| Formula | Symmetry | Theory | Surface energy [J/m2] |
|---|---|---|---|
| hexagonal Mo$_{2}$ScB$_{4}$P(10$\bar{1}$3) | P$\bar{6}$m2 | DFT (r2SCAN) | 1.9 |
| hexagonal YLuO$_{3}$(10$\bar{1}$0) | P6$_{3}$cm | DFT (r2SCAN) | 1.3 |